rev-vdW-DF2 run on GST124 (R3m) finished: volume = 31.2 Å³/atom
PBE run on CdSnTe3(11-20) (R3m), 4.4 Å slab finished: mean distance to the nearest neighbour = 2.863 Å, distance between the film's outermost nuclei = 2.692 Å, shortest distance between two atoms = 2.792 Å